At the VASP (HSE06) level, H/Si(111) at +1% strain shows an electron affinity energy of 3.83 eV.